Relaxed structures from a DFT study of these cases:
- butanethiol adsorbed on bare cubic TaN(100), distorted
- the reaction BuSH → SBu* + H* (by S-H scission, on the surface's metal atoms; BuSH = butanethiol) on bare cubic TaN(100), distorted
- the reaction BuSH → SBu* + H* (by S-H scission, with the H going to the surface's N; BuSH = butanethiol) on bare cubic TaN(100), distorted
- the reaction BuSH → SH* + C4H9* (BuSH = butanethiol) on bare cubic TaN(100), distorted

They can include metastable forms and reference structures, such as a clean host or a free molecule. Learned potentials proposed many of the starting structures, and made any amorphous part.

A slab (C4H10N48STa48), relaxed in r2SCAN+rVV10 with the first 32 atoms held:
111
Lattice="12.4087 0 0 0 12.4087 0 0 0 25" pbc="T T F"
N 0 0 6
N 3.102 0 6
N 6.204 0 6
N 9.306 0 6
Ta 1.551 1.551 6
Ta 4.653 1.551 6
Ta 7.755 1.551 6
Ta 10.858 1.551 6
N 0 3.102 6
N 3.102 3.102 6
N 6.204 3.102 6
N 9.306 3.102 6
Ta 1.551 4.653 6
Ta 4.653 4.653 6
Ta 7.755 4.653 6
Ta 10.858 4.653 6
N 0 6.204 6
N 3.102 6.204 6
N 6.204 6.204 6
N 9.306 6.204 6
Ta 1.551 7.755 6
Ta 4.653 7.755 6
Ta 7.755 7.755 6
Ta 10.858 7.755 6
N 0 9.306 6
N 3.102 9.306 6
N 6.204 9.306 6
N 9.306 9.306 6
Ta 1.551 10.858 6
Ta 4.653 10.858 6
Ta 7.755 10.858 6
Ta 10.858 10.858 6
Ta 9.133 0.016 8.143
N 4.627 1.36 8.117
N 1.616 1.733 8.109
N 7.778 1.753 8.1
Ta 3.291 3.119 8.147
Ta 9.467 3.153 8.122
N 1.6 4.492 8.108
N 7.728 4.479 8.062
N 10.881 4.844 8.142
N 4.656 4.861 8.114
N 4.643 7.576 8.139
N 10.845 7.571 8.135
N 1.606 7.948 8.108
N 7.829 7.918 8.105
Ta 3.309 9.313 8.115
Ta 9.504 9.314 8.126
N 1.592 10.685 8.105
N 7.812 10.689 8.11
N 4.642 11.052 8.143
N 10.847 11.062 8.136
Ta 0.135 0.022 8.199
Ta 2.913 0.001 8.155
Ta 6.334 0.002 8.224
N 10.822 1.403 8.151
Ta 6.076 3.115 8.244
Ta 12.339 3.109 8.214
Ta 0.149 6.214 8.204
Ta 2.921 6.216 8.155
Ta 9.146 6.171 8.172
Ta 6.134 9.309 8.209
Ta 12.327 9.313 8.218
Ta 6.356 6.215 8.253
Ta 7.671 1.487 10.191
Ta 1.449 1.642 10.225
Ta 4.732 1.622 10.216
Ta 1.458 4.579 10.226
Ta 4.74 4.588 10.216
Ta 11.029 4.555 10.246
Ta 1.452 7.814 10.216
Ta 7.65 7.843 10.223
Ta 4.788 7.868 10.246
Ta 10.982 7.86 10.239
Ta 1.446 10.819 10.214
Ta 4.791 10.776 10.247
Ta 7.651 10.822 10.22
Ta 10.977 10.766 10.235
N 3.082 0.007 10.325
N 9.29 0 10.341
Ta 11.017 1.68 10.253
Ta 7.723 4.697 10.27
N 3.091 6.219 10.322
N 9.33 6.241 10.339
N 9.342 3.095 10.356
N 3.132 9.321 10.395
N 9.325 9.322 10.406
N 3.13 3.108 10.453
N 6.155 -0.001 10.627
N 12.381 0.013 10.559
N 6.256 3.089 10.631
N 6.153 6.236 10.575
N 12.398 6.213 10.567
N 0.037 9.318 10.857
N 6.235 9.32 10.922
N 0.032 3.113 10.972
H 7.642 1.995 12.696
H 9.759 3.457 12.9
S 7.766 4.813 12.901
H 8.619 5.852 13.036
H 9.881 0.999 13.097
H 7.835 11.919 13.106
C 8.177 2.185 13.642
C 8.892 3.522 13.561
C 9.143 1.037 13.91
C 8.429 12.105 14.007
H 9.138 11.283 14.116
H 7.391 2.218 14.404
H 9.215 3.856 14.548
H 9.706 1.235 14.828
H 7.744 12.079 14.857

A slab (C4H10N48STa48), relaxed in r2SCAN+rVV10 with the first 32 atoms held:
111
Lattice="12.4087 0 0 0 12.4087 0 0 0 25" pbc="T T F"
N 0 0 6
N 3.102 0 6
N 6.204 0 6
N 9.306 0 6
Ta 1.551 1.551 6
Ta 4.653 1.551 6
Ta 7.755 1.551 6
Ta 10.858 1.551 6
N 0 3.102 6
N 3.102 3.102 6
N 6.204 3.102 6
N 9.306 3.102 6
Ta 1.551 4.653 6
Ta 4.653 4.653 6
Ta 7.755 4.653 6
Ta 10.858 4.653 6
N 0 6.204 6
N 3.102 6.204 6
N 6.204 6.204 6
N 9.306 6.204 6
Ta 1.551 7.755 6
Ta 4.653 7.755 6
Ta 7.755 7.755 6
Ta 10.858 7.755 6
N 0 9.306 6
N 3.102 9.306 6
N 6.204 9.306 6
N 9.306 9.306 6
Ta 1.551 10.858 6
Ta 4.653 10.858 6
Ta 7.755 10.858 6
Ta 10.858 10.858 6
N 4.662 1.345 8.106
N 10.882 1.363 8.144
N 1.6 1.713 8.108
N 7.726 1.73 8.055
Ta 9.47 3.058 8.12
N 1.616 4.474 8.109
N 7.776 4.45 8.093
N 4.63 4.848 8.114
Ta 9.133 6.187 8.149
N 4.644 7.562 8.144
N 10.847 7.553 8.137
N 1.596 7.931 8.105
N 7.818 7.924 8.112
Ta 3.314 9.302 8.11
Ta 9.507 9.305 8.124
N 1.609 10.668 8.106
N 7.833 10.697 8.106
N 4.647 11.038 8.146
N 10.847 11.048 8.133
Ta 9.145 0.038 8.177
Ta 3.289 3.086 8.152
Ta 6.073 3.094 8.241
Ta 12.34 3.097 8.212
N 10.827 4.805 8.15
Ta 0.136 6.185 8.2
Ta 2.916 6.205 8.157
Ta 6.341 6.204 8.228
Ta 6.137 9.304 8.208
Ta 12.329 9.302 8.215
Ta 0.15 12.403 8.206
Ta 2.927 12.401 8.155
Ta 6.36 12.401 8.256
Ta 1.463 1.626 10.228
Ta 4.719 1.627 10.215
Ta 11.033 1.65 10.246
Ta 1.454 4.566 10.224
Ta 4.726 4.586 10.214
Ta 7.674 4.714 10.198
Ta 1.45 7.79 10.212
Ta 4.793 7.849 10.247
Ta 7.65 7.807 10.223
Ta 10.982 7.848 10.234
Ta 1.455 10.809 10.214
Ta 7.649 10.775 10.225
Ta 10.981 10.757 10.233
Ta 7.736 1.499 10.264
Ta 11.023 4.525 10.252
N 3.082 6.203 10.328
N 9.295 6.213 10.337
Ta 4.796 10.752 10.251
N 3.092 12.397 10.328
N 9.338 12.366 10.345
N 9.345 3.109 10.355
N 3.134 9.298 10.389
N 9.328 9.295 10.403
N 3.126 3.103 10.465
N 6.248 3.102 10.609
N 6.152 6.213 10.609
N 12.383 6.192 10.561
N 6.15 12.39 10.571
N 12.399 12.403 10.571
N 0.044 9.3 10.844
N 6.234 9.297 10.939
N 0.035 3.093 10.972
H 8.542 4.922 12.583
H 6.932 4.19 12.81
S 7.804 1.26 12.868
H 9.71 2.697 12.866
H 6.674 1.932 13.18
C 7.777 4.655 13.335
H 6.841 6.61 13.32
C 9.008 2.414 13.654
C 7.305 5.923 14.031
C 8.396 3.647 14.299
H 9.538 1.815 14.394
H 8.139 6.44 14.511
H 6.564 5.692 14.799
H 9.202 4.143 14.853
H 7.652 3.349 15.046

A slab (C4H10N48STa48), relaxed in r2SCAN+rVV10 with the first 32 atoms held:
111
Lattice="12.4087 0 0 0 12.4087 0 0 0 25" pbc="T T F"
N 0 0 6
N 3.102 0 6
N 6.204 0 6
N 9.306 0 6
Ta 1.551 1.551 6
Ta 4.653 1.551 6
Ta 7.755 1.551 6
Ta 10.858 1.551 6
N 0 3.102 6
N 3.102 3.102 6
N 6.204 3.102 6
N 9.306 3.102 6
Ta 1.551 4.653 6
Ta 4.653 4.653 6
Ta 7.755 4.653 6
Ta 10.858 4.653 6
N 0 6.204 6
N 3.102 6.204 6
N 6.204 6.204 6
N 9.306 6.204 6
Ta 1.551 7.755 6
Ta 4.653 7.755 6
Ta 7.755 7.755 6
Ta 10.858 7.755 6
N 0 9.306 6
N 3.102 9.306 6
N 6.204 9.306 6
N 9.306 9.306 6
Ta 1.551 10.858 6
Ta 4.653 10.858 6
Ta 7.755 10.858 6
Ta 10.858 10.858 6
N 4.589 1.372 8.103
N 10.839 1.382 8.141
N 1.601 1.742 8.105
Ta 9.444 3.111 8.116
N 1.588 4.469 8.098
N 7.75 4.477 8.136
N 10.857 4.825 8.141
N 4.655 4.854 8.064
Ta 9.165 6.192 8.121
N 4.63 7.552 8.091
N 10.842 7.583 8.143
N 1.611 7.931 8.107
N 7.773 7.926 8.128
Ta 9.451 9.309 8.117
N 1.602 10.665 8.102
N 7.76 10.681 8.149
N 4.598 11.041 8.104
N 10.853 11.026 8.144
Ta 9.158 12.396 8.11
Ta 0.146 -0.001 8.188
Ta 2.878 0.001 8.161
N 7.769 1.714 8.15
Ta 3.317 3.13 8.178
Ta 6.047 3.1 8.219
Ta 12.321 3.101 8.232
Ta 0.153 6.208 8.184
Ta 2.904 6.189 8.168
Ta 3.321 9.293 8.157
Ta 6.058 9.303 8.205
Ta 12.329 9.302 8.227
Ta 6.284 12.404 8.227
Ta 6.314 6.197 8.26
Ta 4.779 1.445 10.227
Ta 7.625 1.425 10.249
Ta 1.43 1.632 10.225
Ta 10.979 1.664 10.24
Ta 10.973 4.54 10.238
Ta 1.407 4.576 10.222
Ta 7.655 4.758 10.236
Ta 4.764 7.725 10.202
Ta 7.667 7.656 10.23
Ta 1.421 7.84 10.224
Ta 10.987 7.868 10.24
Ta 10.985 10.739 10.243
Ta 1.432 10.773 10.222
Ta 4.778 10.935 10.226
Ta 7.629 10.971 10.249
Ta 4.723 4.667 10.276
N 3.054 6.213 10.338
N 9.299 12.405 10.346
N 3.112 3.078 10.378
N 9.315 3.094 10.353
N 9.313 6.201 10.362
N 3.136 9.311 10.372
N 9.318 9.309 10.357
N 3.067 12.402 10.36
N 6.261 3.079 10.533
N 12.379 6.206 10.542
N 12.375 12.407 10.539
N 6.248 9.307 10.563
N 6.187 6.224 10.765
N 0.014 3.101 10.918
N 0.02 9.308 10.934
N 6.185 12.399 10.951
H 4.077 7.251 12.571
S 4.476 4.386 12.879
H 3.169 4.712 13.028
H 3.983 9.753 12.962
H 6.171 5.95 13.293
H 6.074 8.42 13.483
C 4.382 7.112 13.622
C 5.185 5.831 13.752
C 4.353 9.615 13.984
C 5.166 8.333 14.092
H 3.438 7.024 14.172
H 4.949 10.49 14.248
H 3.479 9.589 14.641
H 5.317 5.547 14.796
H 5.496 8.181 15.125

A slab (C4H10N48STa48), relaxed in r2SCAN+rVV10 with the first 32 atoms held:
111
Lattice="12.4087 0 0 0 12.4087 0 0 0 25" pbc="T T F"
N 0 0 6
N 3.102 0 6
N 6.204 0 6
N 9.306 0 6
Ta 1.551 1.551 6
Ta 4.653 1.551 6
Ta 7.755 1.551 6
Ta 10.858 1.551 6
N 0 3.102 6
N 3.102 3.102 6
N 6.204 3.102 6
N 9.306 3.102 6
Ta 1.551 4.653 6
Ta 4.653 4.653 6
Ta 7.755 4.653 6
Ta 10.858 4.653 6
N 0 6.204 6
N 3.102 6.204 6
N 6.204 6.204 6
N 9.306 6.204 6
Ta 1.551 7.755 6
Ta 4.653 7.755 6
Ta 7.755 7.755 6
Ta 10.858 7.755 6
N 0 9.306 6
N 3.102 9.306 6
N 6.204 9.306 6
N 9.306 9.306 6
Ta 1.551 10.858 6
Ta 4.653 10.858 6
Ta 7.755 10.858 6
Ta 10.858 10.858 6
N 4.584 1.376 8.104
N 10.842 1.374 8.143
N 1.601 1.744 8.109
N 7.77 1.715 8.144
Ta 9.46 3.103 8.113
N 1.589 4.475 8.099
N 7.761 4.469 8.115
N 10.854 4.827 8.144
N 4.669 4.858 8.061
Ta 9.167 6.2 8.125
N 4.648 7.547 8.103
N 10.847 7.583 8.145
N 1.608 7.926 8.113
N 7.775 7.935 8.132
Ta 3.314 9.285 8.149
Ta 9.46 9.31 8.115
N 1.602 10.664 8.104
N 7.763 10.681 8.149
N 4.593 11.038 8.108
N 10.852 11.03 8.142
Ta 9.153 12.397 8.113
Ta 0.143 0 8.188
Ta 2.876 0.001 8.157
Ta 3.312 3.138 8.179
Ta 6.049 3.098 8.221
Ta 12.324 3.1 8.227
Ta 0.157 6.208 8.191
Ta 2.918 6.192 8.174
Ta 6.066 9.305 8.211
Ta 12.33 9.303 8.226
Ta 6.28 12.405 8.223
Ta 6.333 6.198 8.266
Ta 4.777 1.447 10.223
Ta 7.629 1.424 10.244
Ta 1.438 1.634 10.227
Ta 10.987 1.663 10.242
Ta 10.987 4.538 10.24
Ta 1.417 4.579 10.222
Ta 7.665 4.764 10.206
Ta 7.671 7.685 10.22
Ta 1.431 7.837 10.229
Ta 4.737 7.8 10.207
Ta 10.991 7.872 10.244
Ta 10.99 10.744 10.242
Ta 1.443 10.773 10.224
Ta 4.778 10.926 10.228
Ta 7.633 10.965 10.247
N 9.322 3.102 10.349
Ta 4.713 4.628 10.273
N 3.063 6.223 10.347
N 9.302 12.407 10.346
N 3.114 3.067 10.392
N 9.316 6.21 10.36
N 3.139 9.329 10.403
N 9.32 9.314 10.361
N 3.071 12.403 10.354
N 6.267 3.077 10.529
N 12.383 6.209 10.544
N 12.382 12.407 10.544
N 6.251 9.316 10.603
N 6.141 6.243 10.652
N 0.021 3.1 10.93
N 0.023 9.312 10.934
N 6.187 12.405 10.947
H 7.324 5.035 12.654
S 4.525 4.613 12.903
H 6.099 2.798 13.026
H 3.615 3.622 13.033
H 9.807 5.124 12.994
H 8.552 2.948 13.241
C 5.943 3.694 13.629
C 7.191 4.556 13.641
C 8.444 3.756 13.975
C 9.694 4.624 13.964
H 10.594 4.034 14.143
H 7.07 5.398 14.332
H 5.652 3.41 14.641
H 9.643 5.408 14.724
H 8.324 3.277 14.952

A slab (C4H10N48STa48), relaxed in r2SCAN+rVV10 with the first 32 atoms held:
111
Lattice="12.4087 0 0 0 12.4087 0 0 0 25" pbc="T T F"
N 0 0 6
N 3.102 0 6
N 6.204 0 6
N 9.306 0 6
Ta 1.551 1.551 6
Ta 4.653 1.551 6
Ta 7.755 1.551 6
Ta 10.858 1.551 6
N 0 3.102 6
N 3.102 3.102 6
N 6.204 3.102 6
N 9.306 3.102 6
Ta 1.551 4.653 6
Ta 4.653 4.653 6
Ta 7.755 4.653 6
Ta 10.858 4.653 6
N 0 6.204 6
N 3.102 6.204 6
N 6.204 6.204 6
N 9.306 6.204 6
Ta 1.551 7.755 6
Ta 4.653 7.755 6
Ta 7.755 7.755 6
Ta 10.858 7.755 6
N 0 9.306 6
N 3.102 9.306 6
N 6.204 9.306 6
N 9.306 9.306 6
Ta 1.551 10.858 6
Ta 4.653 10.858 6
Ta 7.755 10.858 6
Ta 10.858 10.858 6
N 4.597 1.354 8.106
N 10.841 1.384 8.142
N 1.61 1.729 8.104
N 7.77 1.719 8.149
Ta 9.452 3.11 8.118
N 1.607 4.473 8.103
N 7.753 4.472 8.145
N 4.598 4.841 8.105
N 10.848 4.828 8.145
Ta 9.144 6.191 8.112
N 4.597 7.58 8.109
N 10.829 7.576 8.113
N 7.764 7.922 8.138
N 1.551 7.959 8.109
Ta 9.445 9.324 8.135
N 1.54 10.65 8.103
N 7.748 10.684 8.137
N 4.609 11.033 8.109
N 10.861 11.032 8.096
Ta 9.156 12.395 8.12
Ta 6.285 0 8.231
Ta 3.321 3.097 8.155
Ta 6.058 3.095 8.191
Ta 12.328 3.105 8.223
Ta 0.136 6.205 8.215
Ta 2.888 6.224 8.15
Ta 6.281 6.201 8.226
Ta 3.288 9.31 8.156
Ta 6.049 9.303 8.189
Ta 0.138 12.406 8.217
Ta 2.891 12.381 8.156
Ta 12.257 9.31 8.278
Ta 7.62 1.435 10.248
Ta 4.758 1.468 10.225
Ta 1.429 1.645 10.226
Ta 10.987 1.683 10.245
Ta 10.978 4.543 10.242
Ta 1.427 4.579 10.227
Ta 4.76 4.738 10.225
Ta 7.618 4.764 10.243
Ta 7.613 7.636 10.241
Ta 1.478 7.724 10.207
Ta 4.769 7.673 10.223
Ta 10.942 7.851 10.213
Ta 1.485 10.892 10.203
Ta 4.759 10.932 10.221
Ta 7.603 10.971 10.245
N 9.288 6.202 10.347
N 3.136 9.304 10.348
N 9.267 9.291 10.331
Ta 10.934 10.763 10.284
N 3.064 0.022 10.409
N 9.281 0.003 10.35
N 3.132 3.106 10.358
N 9.31 3.105 10.35
N 3.064 6.186 10.405
N 12.38 0.028 10.538
N 6.226 3.1 10.543
N 6.216 9.303 10.541
N 12.369 6.198 10.582
N 0.113 9.296 10.651
N 6.173 0 10.924
N 0.02 3.111 10.943
N 6.179 6.2 10.937
H 11.243 7.87 12.52
H 9.308 10.849 12.913
S 10.659 10.986 12.871
H 9.557 8.243 12.98
H 11.03 5.399 13.095
H 9.32 5.711 13.416
C 10.583 8.171 13.357
C 10.315 5.704 13.868
C 11.067 9.513 13.877
H 12.156 9.533 13.957
C 10.681 7.076 14.416
H 10.332 4.944 14.65
H 11.698 7.057 14.822
H 10.659 9.712 14.87
H 10.019 7.337 15.248

A slab (C4H10N48STa48), relaxed in r2SCAN+rVV10 with the first 32 atoms held:
111
Lattice="12.4087 0 0 0 12.4087 0 0 0 25" pbc="T T F"
N 0 0 6
N 3.102 0 6
N 6.204 0 6
N 9.306 0 6
Ta 1.551 1.551 6
Ta 4.653 1.551 6
Ta 7.755 1.551 6
Ta 10.858 1.551 6
N 0 3.102 6
N 3.102 3.102 6
N 6.204 3.102 6
N 9.306 3.102 6
Ta 1.551 4.653 6
Ta 4.653 4.653 6
Ta 7.755 4.653 6
Ta 10.858 4.653 6
N 0 6.204 6
N 3.102 6.204 6
N 6.204 6.204 6
N 9.306 6.204 6
Ta 1.551 7.755 6
Ta 4.653 7.755 6
Ta 7.755 7.755 6
Ta 10.858 7.755 6
N 0 9.306 6
N 3.102 9.306 6
N 6.204 9.306 6
N 9.306 9.306 6
Ta 1.551 10.858 6
Ta 4.653 10.858 6
Ta 7.755 10.858 6
Ta 10.858 10.858 6
Ta 2.871 0.004 8.141
N 4.583 1.368 8.112
N 10.821 1.378 8.134
N 1.547 1.749 8.114
N 7.75 1.717 8.148
Ta 3.276 3.114 8.138
Ta 9.437 3.128 8.145
N 1.547 4.449 8.11
N 7.735 4.474 8.1
N 4.664 4.845 8.095
N 10.868 4.809 8.051
Ta 2.918 6.178 8.141
Ta 9.159 6.176 8.108
N 4.663 7.538 8.091
N 10.855 7.587 8.11
N 1.583 7.917 8.111
N 7.763 7.914 8.111
Ta 3.294 9.279 8.149
Ta 9.445 9.301 8.129
N 1.596 10.665 8.109
N 7.749 10.676 8.142
N 4.583 11.036 8.106
Ta 9.127 12.401 8.118
Ta 6.057 3.101 8.229
Ta 0.136 6.181 8.212
Ta 6.066 9.29 8.226
Ta 12.314 9.315 8.221
N 10.826 11.034 8.152
Ta 0.119 12.403 8.195
Ta 6.276 12.407 8.222
Ta 12.253 3.115 8.292
Ta 6.391 6.196 8.317
Ta 7.622 1.447 10.249
Ta 4.756 1.475 10.222
Ta 1.465 1.552 10.207
Ta 10.943 1.628 10.224
Ta 4.66 4.543 10.19
Ta 1.45 4.671 10.202
Ta 1.414 7.844 10.218
Ta 4.646 7.842 10.187
Ta 10.964 7.888 10.221
Ta 1.43 10.779 10.227
Ta 10.973 10.768 10.249
Ta 4.747 10.93 10.219
Ta 7.623 10.961 10.244
N 9.392 6.219 10.263
N 3.108 3.059 10.415
N 9.275 3.079 10.354
Ta 10.912 4.559 10.38
Ta 7.665 4.845 10.394
N 3.022 6.219 10.366
Ta 7.654 7.583 10.381
N 3.102 9.345 10.431
N 9.312 9.317 10.366
N 3.063 12.397 10.378
N 9.287 12.402 10.357
N 5.938 6.2 10.496
N 12.379 6.231 10.516
N 6.233 3.115 10.566
N 6.226 9.292 10.563
N 12.371 12.404 10.584
N 0.075 3.075 10.663
N -0.001 9.32 10.922
N 6.163 12.401 10.896
H 10.865 4.463 12.158
S 7.562 6.262 12.581
H 9.95 6.403 12.84
C 9.11 6.326 13.537
H 9.249 4.208 13.77
H 9.069 7.239 14.137
C 9.28 5.096 14.411
H 11.415 5.251 14.449
H 8.441 5.018 15.111
C 10.601 5.12 15.171
H 10.849 2.975 15.312
H 10.627 5.991 15.835
C 10.828 3.846 15.972
H 11.774 3.876 16.515
H 10.029 3.69 16.7

A slab (C4H10N48STa48), relaxed in r2SCAN+rVV10 with the first 32 atoms held:
111
Lattice="12.4087 0 0 0 12.4087 0 0 0 25" pbc="T T F"
N 0 0 6
N 3.102 0 6
N 6.204 0 6
N 9.306 0 6
Ta 1.551 1.551 6
Ta 4.653 1.551 6
Ta 7.755 1.551 6
Ta 10.858 1.551 6
N 0 3.102 6
N 3.102 3.102 6
N 6.204 3.102 6
N 9.306 3.102 6
Ta 1.551 4.653 6
Ta 4.653 4.653 6
Ta 7.755 4.653 6
Ta 10.858 4.653 6
N 0 6.204 6
N 3.102 6.204 6
N 6.204 6.204 6
N 9.306 6.204 6
Ta 1.551 7.755 6
Ta 4.653 7.755 6
Ta 7.755 7.755 6
Ta 10.858 7.755 6
N 0 9.306 6
N 3.102 9.306 6
N 6.204 9.306 6
N 9.306 9.306 6
Ta 1.551 10.858 6
Ta 4.653 10.858 6
Ta 7.755 10.858 6
Ta 10.858 10.858 6
Ta 2.885 0.006 8.149
N 10.838 1.36 8.14
N 1.575 1.731 8.107
N 7.805 1.699 8.144
Ta 3.297 3.105 8.122
Ta 9.468 3.114 8.147
N 1.592 4.471 8.109
N 7.813 4.526 8.107
N 4.67 4.825 8.133
N 10.857 4.841 8.105
Ta 9.171 6.267 8.114
N 4.666 7.549 8.092
N 10.892 7.599 8.139
N 1.595 7.921 8.105
N 7.72 7.941 8.083
Ta 9.44 9.266 8.13
N 1.611 10.68 8.109
N 7.759 10.664 8.12
N 4.595 11.053 8.119
Ta 9.144 12.38 8.127
Ta 6.309 0.005 8.235
N 4.629 1.371 8.153
Ta 6.15 3.11 8.23
Ta 12.318 3.097 8.225
Ta 0.16 6.209 8.193
Ta 2.926 6.198 8.15
Ta 3.279 9.283 8.153
Ta 6.055 9.301 8.239
Ta 12.33 9.314 8.232
N 10.822 11.002 8.171
Ta 0.123 12.389 8.189
Ta 6.385 6.201 8.31
Ta 1.429 1.616 10.219
Ta 4.747 1.588 10.246
Ta 10.954 1.636 10.239
Ta 4.721 4.542 10.244
Ta 10.947 4.541 10.213
Ta 1.421 4.577 10.215
N 9.393 6.173 10.235
Ta 1.45 7.839 10.222
Ta 4.673 7.884 10.196
Ta 11.022 7.871 10.246
Ta 1.447 10.764 10.228
Ta 4.753 10.879 10.213
Ta 7.65 10.979 10.219
N 3.08 0.015 10.327
N 9.265 0.039 10.321
Ta 7.614 1.64 10.271
N 3.066 6.176 10.316
Ta 7.704 7.529 10.344
N 9.346 9.302 10.349
Ta 11.019 10.732 10.265
N 3.092 3.072 10.408
N 9.309 3.1 10.433
Ta 7.628 4.673 10.369
N 5.984 6.209 10.501
N 12.4 6.196 10.533
N 3.12 9.35 10.47
N 6.28 9.289 10.572
N 12.376 12.407 10.557
N 6.168 0.038 10.733
N 0.001 3.093 10.872
N 0.028 9.302 10.983
N 6.14 3.064 11.284
S 7.7 6.162 12.603
H 5.001 4.962 12.705
C 5.973 3.047 12.772
H 3.883 3.587 12.889
H 8.998 6.13 12.97
H 5.76 2.026 13.123
C 4.854 3.986 13.209
H 6.91 3.354 13.251
H 3.825 6.186 14.562
C 4.819 4.269 14.706
H 2.724 4.827 14.796
H 5.786 4.684 15.005
C 3.7 5.231 15.078
H 4.699 3.323 15.244
H 3.682 5.43 16.15

A slab (C4H10N48STa48), relaxed in r2SCAN+rVV10 with the first 32 atoms held:
111
Lattice="12.4087 0 0 0 12.4087 0 0 0 25" pbc="T T F"
N 0 0 6
N 3.102 0 6
N 6.204 0 6
N 9.306 0 6
Ta 1.551 1.551 6
Ta 4.653 1.551 6
Ta 7.755 1.551 6
Ta 10.858 1.551 6
N 0 3.102 6
N 3.102 3.102 6
N 6.204 3.102 6
N 9.306 3.102 6
Ta 1.551 4.653 6
Ta 4.653 4.653 6
Ta 7.755 4.653 6
Ta 10.858 4.653 6
N 0 6.204 6
N 3.102 6.204 6
N 6.204 6.204 6
N 9.306 6.204 6
Ta 1.551 7.755 6
Ta 4.653 7.755 6
Ta 7.755 7.755 6
Ta 10.858 7.755 6
N 0 9.306 6
N 3.102 9.306 6
N 6.204 9.306 6
N 9.306 9.306 6
Ta 1.551 10.858 6
Ta 4.653 10.858 6
Ta 7.755 10.858 6
Ta 10.858 10.858 6
Ta 2.919 0.03 8.139
Ta 9.165 0.032 8.113
N 4.668 1.357 8.092
N 10.865 1.402 8.074
N 7.738 1.732 8.095
N 1.539 1.758 8.109
Ta 3.272 3.086 8.141
Ta 9.443 3.088 8.147
N 1.54 4.449 8.106
N 7.747 4.488 8.144
N 4.587 4.831 8.111
N 10.834 4.826 8.118
Ta 2.877 6.195 8.14
Ta 9.135 6.206 8.118
N 4.583 7.577 8.106
N 10.833 7.577 8.148
N 1.599 7.944 8.106
N 7.756 7.933 8.146
Ta 9.45 9.312 8.125
N 1.588 10.699 8.108
N 7.772 10.696 8.113
N 10.858 11.028 8.11
N 4.659 11.073 8.091
Ta 0.137 0.025 8.205
Ta 6.057 3.102 8.225
Ta 0.126 6.202 8.2
Ta 6.277 6.207 8.22
Ta 3.296 9.33 8.152
Ta 6.072 9.32 8.226
Ta 12.316 9.299 8.219
Ta 6.392 0.004 8.303
Ta 12.24 3.092 8.313
Ta 1.47 1.526 10.197
Ta 4.662 1.659 10.188
Ta 1.496 4.657 10.195
Ta 4.756 4.734 10.221
Ta 7.608 4.761 10.245
Ta 7.624 7.648 10.249
Ta 4.754 7.678 10.222
Ta 1.438 7.854 10.226
Ta 10.983 7.861 10.246
Ta 10.969 10.726 10.222
Ta 1.42 10.761 10.215
Ta 4.653 10.772 10.185
N 9.265 3.099 10.338
Ta 10.933 4.562 10.251
N 9.286 6.207 10.349
N 9.397 12.395 10.265
Ta 7.667 1.348 10.372
Ta 10.93 1.649 10.433
N 3.12 3.145 10.429
N 3.068 6.221 10.386
N 3.111 9.27 10.438
N 9.317 9.295 10.363
Ta 7.656 11.021 10.364
N 3.03 12.39 10.37
N 12.391 6.222 10.537
N 5.945 12.407 10.491
N 12.395 12.381 10.5
N 0.109 3.127 10.64
N 6.231 3.088 10.558
N 6.229 9.317 10.564
N 6.168 6.212 10.917
N 0.002 9.298 10.936
H 10.006 4.157 12.419
H 11.636 4.98 12.526
S 7.578 12.341 12.602
C 10.844 1.598 12.654
H 10.945 0.517 12.837
H 9.808 1.835 12.933
H 0.329 2.595 13.114
C 10.75 4.632 13.079
H 8.846 12.309 13.055
H 10.274 5.529 13.481
C 11.786 2.352 13.605
C 11.174 3.639 14.155
H 12.045 1.722 14.463
H 10.294 3.381 14.755
H 11.882 4.129 14.83
